Calculated properties

Task: estimate the hybrid DFT (HSE06) result for titanium-site aluminum in anatase (TiO2) (charge +1, spin 1, about Cs symmetry, nucleus: O with 1 Al at 1.98 Å and 2 Ti at 2.10 to 2.28 Å, with the most spin, mean of 2 alike) (remark: a lower, rearranged state exists).
Answer: smallest-magnitude principal value of the ¹⁷O hyperfine tensor 39.5 MHz, principal component of A(¹⁷O) with the second-largest magnitude 40.3 MHz, oxygen-17 hyperfine interaction tensor eigenvalue farthest from zero -154 MHz and core spin-polarisation contribution to A_iso(¹⁷O) 55.5 MHz

Q: What does hybrid DFT (HSE06) give for an oxygen interstitial in monoclinic Ga2O3 (charge -1, spin 1/2, about Ci symmetry, nucleus: O with 3 Ga at 1.87 to 1.93 Å and 1 O at 2.13 Å, 2.13 Å from the atom with the most spin, mean of 2 alike) (remark: this charge is never the stable one)?
A: The smallest-magnitude principal value of the ¹⁷O hyperfine tensor is -22.2 MHz, the principal component of A(¹⁷O) with the second-largest magnitude is -22.6 MHz, the oxygen-17 hyperfine interaction tensor eigenvalue farthest from zero is -112 MHz and the core spin-polarisation contribution to A_iso(¹⁷O) is 25.0 MHz.

Task: estimate the hybrid DFT (HSE06) result for the copper–aluminum complex (Cu_{i}–Al_{Si}) in α-quartz SiO2 (charge -1, spin 1/2, about C2 symmetry, nucleus: O with 1 Si at 1.60 Å, 1 Al at 1.75 Å and 1 Cu at 2.07 Å, 2.07 Å from the atom with the most spin, mean of 2 alike) (remark: this charge is never the stable one).
Answer: smallest-magnitude principal value of the ¹⁷O hyperfine tensor -15.3 MHz, principal component of A(¹⁷O) with the second-largest magnitude -15.4 MHz, oxygen-17 hyperfine interaction tensor eigenvalue farthest from zero -21.6 MHz and core spin-polarisation contribution to A_iso(¹⁷O) 1.15 MHz

Task: estimate the hybrid DFT (HSE06) result for hafnium-site aluminum in ordered Hf0.5Zr0.5O2 (space group Pc) (polar orthorhombic phase, Hf and Zr in alternate (001) planes, charge +1, spin 1, about C1 symmetry, nucleus: O with 1 Hf at 2.02 Å, 1 Zr at 2.12 Å and 1 O at 2.26 Å, 2.78 Å from the atom with the most spin) (remark: a lower, rearranged state exists).
Answer: smallest-magnitude principal value of the ¹⁷O hyperfine tensor 26.3 MHz, principal component of A(¹⁷O) with the second-largest magnitude 27.0 MHz, oxygen-17 hyperfine interaction tensor eigenvalue farthest from zero -119 MHz and core spin-polarisation contribution to A_iso(¹⁷O) 41.5 MHz

Q: What does hybrid DFT (HSE06) give for the vacancy–titanium complex (V_{O}–Ti_{Hf}) in monoclinic HfO2 (space group P21/c) (charge -2, spin 1, on the O site with 4 Hf at a mean 2.20 Å, about C1 symmetry, nucleus: O with 2 Hf at 1.98 to 2.06 Å and 1 Ti at 2.13 Å, 2.13 Å from the atom with the most spin)?
A: The smallest-magnitude principal value of the ¹⁷O hyperfine tensor is 1.11 MHz, the principal component of A(¹⁷O) with the second-largest magnitude is 2.28 MHz, the oxygen-17 hyperfine interaction tensor eigenvalue farthest from zero is 3.21 MHz and the core spin-polarisation contribution to A_iso(¹⁷O) is -0.28 MHz.

Task: estimate the hybrid DFT (HSE06) result for the vacancy–tin complex (V_{Zn}–Sn_{Ga}) in InGaZnO4 (space group P2/m) (Ga and Zn ordered in rows, charge 0, spin 1/2, about C1 symmetry, nucleus: O with 3 In at 2.20 to 2.22 Å, with the most spin) (remark: this charge is never the stable one).
Answer: smallest-magnitude principal value of the ¹⁷O hyperfine tensor 74.1 MHz, principal component of A(¹⁷O) with the second-largest magnitude 74.4 MHz, oxygen-17 hyperfine interaction tensor eigenvalue farthest from zero -298 MHz and core spin-polarisation contribution to A_iso(¹⁷O) 108 MHz

Q: What does hybrid DFT (HSE06) give for the vacancy–oxygen complex (V_{Si}–O_{C}) in 4H-SiC (4H polytype, charge -1, spin 1/2, on the hexagonal site of C and the quasi-cubic site of Si, about C1 symmetry, nucleus: O with 3 Si at 1.83 Å, part of the defect, 3.52 Å from the atom with the most spin)?
A: The smallest-magnitude principal value of the ¹⁷O hyperfine tensor is 0.49 MHz, the principal component of A(¹⁷O) with the second-largest magnitude is 0.52 MHz, the oxygen-17 hyperfine interaction tensor eigenvalue farthest from zero is -1.08 MHz and the core spin-polarisation contribution to A_iso(¹⁷O) is 0.25 MHz.

Q: What does hybrid DFT (HSE06) give for C on Al's site next to a vacancy of O in α-Al2O3 (space group R-3c) (charge 0, spin 1/2, about C1 symmetry, nucleus: O with 1 C at 1.47 Å and 3 Al at 1.90 to 2.21 Å, 1.47 Å from the atom with the most spin) (remark: this charge is never the stable one)?
A: The smallest-magnitude principal value of the ¹⁷O hyperfine tensor is -0.41 MHz, the principal component of A(¹⁷O) with the second-largest magnitude is -1.73 MHz, the oxygen-17 hyperfine interaction tensor eigenvalue farthest from zero is -28.1 MHz and the core spin-polarisation contribution to A_iso(¹⁷O) is 5.09 MHz.

Task: estimate the hybrid DFT (HSE06) result for C on O's site in monoclinic ZrO2 (space group P21/c) (charge +1, spin 1/2, on the O site with 3 Zr at a mean 2.09 Å, about C1 symmetry, nucleus: O with 1 C at 1.38 Å and 3 Zr at 2.13 to 2.80 Å, 1.38 Å from the atom with the most spin) (remark: this charge is never the stable one).
Answer: smallest-magnitude principal value of the ¹⁷O hyperfine tensor 4.76 MHz, principal component of A(¹⁷O) with the second-largest magnitude 6.67 MHz, oxygen-17 hyperfine interaction tensor eigenvalue farthest from zero -54.7 MHz and core spin-polarisation contribution to A_iso(¹⁷O) 16.2 MHz

Task: estimate the hybrid DFT (HSE06) result for the vacancy–vacancy complex (V_{O}–V_{O}) in α-quartz GeO2 (charge +1, spin 1/2, about C1 symmetry, nucleus: O with 2 Ge at 1.73 to 1.78 Å, 1.78 Å from the atom with the most spin, the lower in isotropic coupling's size of 2 such) (remark: this charge is never the stable one).
Answer: smallest-magnitude principal value of the ¹⁷O hyperfine tensor 14.8 MHz, principal component of A(¹⁷O) with the second-largest magnitude 15.2 MHz, oxygen-17 hyperfine interaction tensor eigenvalue farthest from zero -30.4 MHz and core spin-polarisation contribution to A_iso(¹⁷O) 12.4 MHz

Q: What does hybrid DFT (HSE06) give for oxygen-site carbon in zincite (ZnO) (charge -1, spin 1/2, about C1 symmetry, nucleus: O with 4 Zn at 1.95 to 2.03 Å, 3.24 Å from the atom with the most spin, mean of 2 alike)?
A: The smallest-magnitude principal value of the ¹⁷O hyperfine tensor is -8.45 MHz, the principal component of A(¹⁷O) with the second-largest magnitude is -8.65 MHz, the oxygen-17 hyperfine interaction tensor eigenvalue farthest from zero is -19.1 MHz and the core spin-polarisation contribution to A_iso(¹⁷O) is 2.67 MHz.

Task: estimate the hybrid DFT (HSE06) result for P on Si's site in HfSiO4 (space group I41/amd) (charge -2, spin 1/2, about C1 symmetry, nucleus: O with 1 Si at 1.67 Å and 2 Hf at 2.10 to 2.12 Å, 2.72 Å from the atom with the most spin) (remark: this charge is never the stable one).
Answer: smallest-magnitude principal value of the ¹⁷O hyperfine tensor -15.4 MHz, principal component of A(¹⁷O) with the second-largest magnitude -15.6 MHz, oxygen-17 hyperfine interaction tensor eigenvalue farthest from zero -21.4 MHz and core spin-polarisation contribution to A_iso(¹⁷O) 1.12 MHz